First-principles data

1. Ag3MoBr2Cl6 (C2/m, No. 12): r2SCAN+U+rVV10 Ag 4d orbital occupancy per atom 9.7, mean energy of the filled silver 4d states measured from the Fermi level -2.90 eV, Mo 4d orbital occupancy per atom 4.5, mean energy of the filled molybdenum 4d states measured from the Fermi level -3.12 eV, Br 4p orbital occupancy per atom 5.4, mean energy of the filled bromine 4p states measured from the Fermi level -2.45 eV
2. Sb3AsS6 (Pmc21, No. 26): r2SCAN+rVV10 bulk-to-shear modulus ratio 1.70, P-wave velocity V_P 3.38 km s⁻¹, shear wave velocity 1.94 km s⁻¹, Debye velocity 2.16 km s⁻¹, T_D 223 K, minimum lattice contribution to the thermal conductivity 0.49 W/m-K
3. barium copper cadmium sulfide (Ba2Cu2Cd2S5) (C2/m, No. 12): DFT (r2SCAN) single-crystal elastic constant C46 1.7 GPa
4. gadolinium protactinium manganese silicide (GdPaMn4Si4) (P4/mmm, No. 123): DFT (r2SCAN) imaginary dielectric function ε_2 (interband only) at 3 eV 12, imaginary dielectric function ε_2 (interband only) at 5 eV 10
5. yttrium ruthenium chloride (Y6RuCl10) (P-1, No. 2): hybrid DFT (HSE06) computed band gap E_g 0.70 eV
6. Y2RhAuAl4 intermetallic (Amm2, No. 38): DFT (r2SCAN) plasma energy 3.68 eV, v_F,rms 5.14 ×10⁵ m/s, ρλ 20.3 ×10⁻¹⁶ Ω m², minimum plasma energy ħω_p 2.48 eV, max. plasma freq. 4.79 eV, ρλ product along the best axis 12.4 ×10⁻¹⁶ Ω m²
7. SrCuF6 (R-3m): DFT (r2SCAN) imaginary dielectric function ε_2 (interband only) at 0.5 eV 3.3, imaginary dielectric function ε_2 (interband only) at 0.75 eV 0.05, imaginary dielectric function ε_2 (interband only) at 1 eV 0.44, imaginary dielectric function ε_2 (interband only) at 1.25 eV 0.74, imaginary dielectric function ε_2 (interband only) at 1.5 eV 1.3, imaginary dielectric function ε_2 (interband only) at 2 eV 2.1
8. HfAgGa2 intermetallic (P4/mmm, No. 123): DFT (r2SCAN) main component V_zz of the EFG tensor at Hf -0.25 ×10²¹ V/m², quadrupole asymmetry parameter for hafnium 0.00, modulus of the hafnium nuclear quadrupole coupling e²Qq/h 20.7 MHz, frequency of the uppermost Hf NQR line 4.44 MHz, main component V_zz of the EFG tensor at Ag 5.60 ×10²¹ V/m², quadrupole asymmetry parameter for silver 0.00
9. SmCdGa intermetallic (P-62m, No. 189): DFT (r2SCAN) formation enthalpy -0.62 eV per atom
10. strontium manganese uranium sulfide (Sr2MnUS5) (Cmc21, No. 36): DFT (r2SCAN) Mn 3d orbital occupancy per atom 5.3, occupied Mn 3d band center relative to the valence band maximum -2.98 eV, U 6d orbital occupancy per atom 2.4, U 5f orbital occupancy per atom 2.9, occupied U 5f band center relative to the valence band maximum -0.84 eV, S 3p orbital occupancy per atom 4.9
11. samarium nickel silicide (SmNi2Si2) (I4/mmm, No. 139): DFT (r2SCAN) L* 67, CIELAB a* (+ red, − green) 10, CIELAB yellow-blue coordinate b* -1, C* value in CIELAB color space 10
12. YCu3S3 (R-3): DFT (r2SCAN) bulk-to-shear modulus ratio 2.18, P-wave velocity V_P 5.14 km s⁻¹, shear wave velocity 2.75 km s⁻¹, Debye velocity 3.07 km s⁻¹, T_D 352 K, minimum lattice contribution to the thermal conductivity 0.88 W/m-K
13. YNiAl2 intermetallic (Cmmm, No. 65): DFT (r2SCAN) average QTAIM charge of Y 1.65 e, average QTAIM charge of Ni -2.63 e, average QTAIM charge of Al 0.49 e
14. YAu3Al intermetallic (P21/m, No. 11): DFT (r2SCAN) NN Au–Al separation 2.54 angstrom, NN Y–Au separation 3.04 angstrom
15. zinc nickel chromium oxide (ZnNiCr4O8) (Cm, No. 8): r2SCAN+U effective mass of holes at 5° to the a-axis 5.6 m_e, b-axis hole effective mass 8.1 m_e, hole effective mass at 5° from the normal to the ab plane 22 m_e
16. TaNbMn4 intermetallic (F-43m, No. 216): DFT (r2SCAN) G 94.3 GPa, Young's modulus (Y) 220 GPa, negative ratio of transverse to axial strain 0.17, ρ_calc 9.75 g/cm³, bulk modulus −V(∂P/∂V) 110 GPa, elastic anisotropy index Aᵁ 0.00